Computed values

[rev-vdW-DF2] uncoated GaN(101̄0) substrate, ordered monolayer of the sulfonic acid C8H18O3S (R-SO3H → RSO3* + H*, R = octyl, H* on a surface anion), 3.04 molecules/nm², 1 per cell (remark: this kind of calculation missed its lab check): monolayer thickness (top atom of the uncoated surface to top atom of the molecules, excluding H) = 8.8 Å
[rev-vdW-DF2] clean Cu(110), ordered monolayer of the thiol C10H5F17S (R-SH → RS* + ½ H2, R = 1H,1H,2H,2H-perfluorodecyl), 3.72 molecules/nm², 2 per cell (remark: this kind of calculation missed its lab check; without the metal adatoms that real thiolates bind): monolayer thickness (top atom of the uncoated surface to top atom of the molecules, excluding H) = 14.4 Å
[rev-vdW-DF2] uncoated RuAl(110) substrate, ordered monolayer of the phosphonic acid C18H39O3P (R-PO(OH)2 → RPO3H* + ½ H2, R = octadecyl), 3.19 molecules/nm², 2 per cell (remark: this kind of calculation missed its lab check; r2SCAN+rVV10's magnetism here may be an artefact): monolayer thickness (top atom of the uncoated surface to top atom of the molecules, excluding H) = 15.6 Å
[rev-vdW-DF2] uncovered β-Ga₂O₃ (010) surface, ordered monolayer of the phosphonic acid C18H39O3P (R-PO(OH)2 → RPO3H* + H*, R = octadecyl, H* on a surface anion), 1.46 molecules/nm², 1 per cell (remark: this kind of calculation missed its lab check; protons moved, so the layer isn't quite the equation's product): monolayer thickness (top atom of the uncoated surface to top atom of the molecules, excluding H) = 7.5 Å
[rev-vdW-DF2] bare Ni(111), ordered monolayer of the phosphonic acid C2H7O3P (R-PO(OH)2 → RPO3H* + ½ H2, R = ethyl), 4.81 molecules per nm², 1 per cell (remark: this kind of calculation missed its lab check): monolayer thickness (top atom of the uncoated surface to top atom of the molecules, excluding H) = 5.5 Å
[rev-vdW-DF2] uncoated MgO(100) substrate, ordered monolayer of the amine C10H6F17N (R-NH2 → RNH2*, R = 1H,1H,2H,2H-perfluorodecyl), 2.84 molecules/nm², 1 per cell (remark: this kind of calculation missed its lab check): monolayer thickness (top atom of the uncoated surface to top atom of the molecules, excluding H) = 12.1 Å
[rev-vdW-DF2] bare rutile SnO2(110), ordered monolayer of the phosphonic acid C2H7O3P (R-PO(OH)2 → RPO3H* + H*, R = ethyl, H* on a surface anion), 2.33 molecules per nm², 1 per cell (remark: this kind of calculation missed its lab check; sensitive to the slab's thickness; protons moved, so the layer isn't quite the equation's product): monolayer thickness (top atom of the uncoated surface to top atom of the molecules, excluding H) = 2.9 Å
[rev-vdW-DF2] clean Co(0001), ordered monolayer of the amine C10H6F17N (R-NH2 → RNH2*, R = 1H,1H,2H,2H-perfluorodecyl), 2.72 molecules/nm², 1 per cell (remark: this kind of calculation missed its lab check): monolayer thickness (top atom of the uncoated surface to top atom of the molecules, excluding H) = 11.7 Å